DFT results

monoclinic HfO2 (P21/c), C on O's site next to interstitial Li, charge -1, on the O site with 4 Hf at 2.14 to 2.25 Å by DFT-r2SCAN → atoms-in-molecules (AIM) charge of one oxygen atom 2.7 Å from the defect's center -1.35 e, atoms-in-molecules (AIM) charge of one hafnium atom 3.2 Å from the defect's center 2.51 e, atoms-in-molecules (AIM) charge of one oxygen atom 3.3 Å from the defect's center -1.34 e, atoms-in-molecules (AIM) charge of one hafnium atom 3.5 Å from the defect's center 2.61 e, net Bader charge of one oxygen atom located 3.6 Å from the center of the defect, for the lower-valued of 2 kinds of site there -1.35 e, partial charge q from Bader analysis of one O atom 3.6 Å away from the defect center, the higher in signed value of 2 types there -1.29 e